Computed values

| Formula | System | Theory | Remark | Isotropic ¹³C hyperfine coupling constant [MHz] | b(¹³C) (where A∥ = a + 2b) [MHz] | N↑ − N↓ in the atom's Voronoi cell [electrons] |
|---|---|---|---|---|---|---|
| 3C-silicon carbide | Si self-interstitial, 3C polytype, charge +2, spin 1, about C3v symmetry, nucleus: C with 4 Si at 1.87 to 1.91 Å, 4.74 Å from the atom with the most spin, mean of 6 alike | PBEsol on HSE06 geometries | the ground state is unsure; the cell is far too small for this state | 9.09 | 0.03 | 0.006 |